## Hf3Zr3MnSn2 (space group P-62m)
r2SCAN results
states at the Fermi level: 0.80 per eV per atom

## ZrTi<sub>2</sub>Ni<sub>2</sub>Pd<sub>2</sub>As<sub>4</sub> (space group No. 6)
r2SCAN results
states at the Fermi level: 0.20 per eV per atom

## CoSn-type RhPb
r2SCAN results
states at the Fermi level: 0.32 per eV per atom

## MgCo2Al3 (space group P4/mmm)
r2SCAN results
states at the Fermi level: 0.33 per eV per atom